First-principles data

At the hybrid DFT (HSE06) level, a Si dangling bond (backed by three Si, a model of the Pb1 centre) with added H near the interface of SiO2/Si(001) (z = 0.7 Å into Si, with z = 0 at interface 2) (remark: one site in one model; shallow levels aren't counted; a lower structure may be missing) shows a thermodynamically stable charge state across the entire band gap of Si of 0.00 e.